Computed values

amorphous In-Zn oxide (In:Zn = 5:1), O atom (bonded to 2 In and 2 Zn; 2.86 Å from the defect) at an O vacancy holding one H (charge -1; as H on metal; the missing O was bonded to 4 In; nearest metals In at 1.7 Å, In at 2.4 Å, In at 2.4 Å, In at 2.8 Å and Zn at 3.4 Å) by HSE06 on r2SCAN geometries (remark: such values missed their lab check; a learned potential made the glass; metals trap two of the electrons, and in HSE06 such forms are almost never as stable as charge +1) → quadrupole coupling C_Q of ¹⁷O -2.05 MHz